| Compound | Space group | Method | Change of the gap with temperature near 300 K at a fixed lattice [meV/K] | Electronic permittivity in PBEsol | Static permittivity in PBEsol | Mean energy of the polar phonons in PBEsol [meV] |
|---|---|---|---|---|---|---|
| tetragonal RhTaO4 | I41md, #109 | PBEsol | -0.484 | 9.30 | 26.0 | 47 |